First-principles data

CaPdSb [P63/mmc]
functional: MS1
remark: doubtful: it includes the strain energy of another functional's geometry
E_f: -0.92 eV per atom

WPo3Se8 [R-3m]
functional: DFT-LDA
remark: doubtful: it includes the strain energy of another functional's geometry
E_f: -0.06 eV per atom

trigonal As2NbTe3 [P-3m1]
functional: DFT-LDA
remark: doubtful: it includes the strain energy of another functional's geometry
E_f: 0.15 eV per atom

tetragonal Ta6HfRu [I4/mmm]
functional: RPA@r2SCAN
E_f: -0.06 eV per atom

BiAsO4 [I41/a]
functional: r2SCAN meta-GGA
E_f: -1.47 eV per atom
experiment: BiAsO4 (phase not stated): formation enthalpy -795.21 kJ/mol (298.15 K)

tetragonal Sr2OSe [P4/nmm]
functional: GGA-PBEsol
E_f: -2.36 eV per atom

rhombohedral Al6MoO12 [R-3]
functional: r2SCAN meta-GGA
E_f: -2.96 eV per atom

orthorhombic Ba3SiBr2 [Immm]
functional: GGA-PBEsol
E_f: -1.39 eV per atom

NbCoAl [P-62m]
functional: rMS-RPBEl
remark: doubtful: it includes the strain energy of another functional's geometry
E_f: -0.35 eV per atom

tetragonal MgCuZn2Se4 [I-42m]
functional: AM05
remark: doubtful: it includes the strain energy of another functional's geometry
E_f: -0.51 eV per atom

Zr2HfCu3 [P4/mmm]
functional: optPBE-vdW
remark: doubtful: it includes the strain energy of another functional's geometry
E_f: -0.12 eV per atom

trigonal IrRhCoCu [P3m1]
functional: r2SCAN meta-GGA
E_f: 0.02 eV per atom